First-principles data

[HSE06] wolframite-type O4ScTa, Ta_i (remark: further charges may be stable): trap level Et − Ev (+5/+3) = 3.31 eV, trap depth Ec − Et (+5/+3) = 2.51 eV, trap level Et − Ev (+3/+2) = 3.89 eV, trap depth Ec − Et (+3/+2) = 1.94 eV, trap level Et − Ev (+2/+1) = 4.01 eV, trap depth Ec − Et (+2/+1) = 1.81 eV
[r²SCAN with HSE06 band edges] BGa7N8 [Cm], N_B: trap level Et − Ev (+2/+1) = 0.81 eV, trap depth Ec − Et (+2/+1) = 2.58 eV, trap level Et − Ev (+1/0) = 1.05 eV, trap depth Ec − Et (+1/0) = 2.35 eV, trap level Et − Ev (0/−1) = 2.09 eV, trap depth Ec − Et (0/−1) = 1.31 eV
[r²SCAN with HSE06 band edges] Al2CaF2O8Sr5 [Fmm2], Ho_Ca (remark: further charges may be stable; 4f levels left out): trap level Et − Ev (+1/0) = 5.04 eV, trap depth Ec − Et (+1/0) = 0.95 eV
[HSE06] Cd2TeSe [I-42d], F on Te's site: trap level Et − Ev (+1/0) = 1.45 eV, trap depth Ec − Et (+1/0) = 0.01 eV
[r²SCAN+rVV10 with HSE06 band edges] molybdenite (MoS2) [P6_3/mmc], V_S (remark: The perfect crystal gains by a distortion that a defect or a carrier set off in another calculation, so it is probably unstable at 0 K, and these numbers are for the undistorted form): trap level Et − Ev (0/−1) = 0.96 eV, trap depth Ec − Et (0/−1) = 0.48 eV
[PBE0] hexagonal La2O3, Hf_La-H_i complex (remark: a level of Hf_La–H_i(-1) may be missing): trap level Et − Ev (0/−1) = 5.44 eV
[HSE06] Bi2O5Te [Aem2], F_O, site 4c at 0.21 0.25 0.35: trap level Et − Ev (+1/−1) = 2.88 eV, trap depth Ec − Et (+1/−1) = 0.26 eV
[r²SCAN with HSE06 band edges] lanthanum scandium aluminum oxide La2ScAlO6 [P2_1/c], Si_Al (remark: further charges may be stable): trap level Et − Ev (+1/0) = 5.03 eV, trap depth Ec − Et (+1/0) = 0.88 eV
[HSE06] zirconium sulfide ZrS3 [P2_1/m], As_S, site 2e at 0.03 0.25 0.83: trap level Et − Ev (0/−1) = 1.33 eV, trap depth Ec − Et (0/−1) = 0.65 eV
[DD-RSH-CAM] SSb2Te2 [R-3m], F_S: trap level Et − Ev (+1/0) = 0.31 eV, trap depth Ec − Et (+1/0) = 0.00 eV
[HSE06] gallium aluminum oxide GaAl3O6 [R-3], Ga_i: trap level Et − Ev (+3/+1) = 5.39 eV, trap depth Ec − Et (+3/+1) = 1.49 eV
[r²SCAN with HSE06 band edges] ZnSc2S4 [Fd-3m], Al on Zn's site (remark: Its formation energy is below zero at every Fermi level, so either the crystal takes up this defect in bulk, or a competing phase that would limit it isn't listed): trap level Et − Ev (+1/0) = 1.55 eV, trap depth Ec − Et (+1/0) = 0.02 eV